{"compound": "Ag₃Sb", "space_group": "Pmmn, orthorhombic", "system": "-1% (010) biaxial strain", "method": "DFT-PBE", "density of states within about 0.2 eV of the Fermi energy [states/eV per atom]": 0.256, "elastic strain energy [meV/atom]": 1.195, "average in-plane normal stress (+ tensile, − compressive) [GPa]": -0.926}
{"compound": "InNbCSn", "space_group": "P3m1, trigonal", "system": "pressurized to 0.5 GPa", "method": "vdW-DF-cx", "density of states within about 0.2 eV of the Fermi energy [states/eV per atom]": 0.475, "mean Fermi velocity ⟨vF⟩ [10⁵ m/s]": 3.619}
{"compound": "Al₂PdTi", "space_group": "Fm3̄m, cubic", "system": "pressurized to 4.5 GPa", "method": "DFT-PBEsol", "density of states within about 0.2 eV of the Fermi energy [states/eV per atom]": 1.009, "mean Fermi velocity ⟨vF⟩ [10⁵ m/s]": 2.451, "electron spin polarization in an energy window around EF [%]": 15.60}
{"compound": "SnWS4", "space_group": "P2/m", "method": "DFT (LDA)", "density of states within about 0.2 eV of the Fermi energy [states/eV per atom]": 0.275}